First-principles data

When double perovskite K2LiAlH6 is calculated with r²SCAN, the directionally averaged hole effective mass (harmonic mean) is 0.647 m0 and the median optical transition energy is 7.373 eV.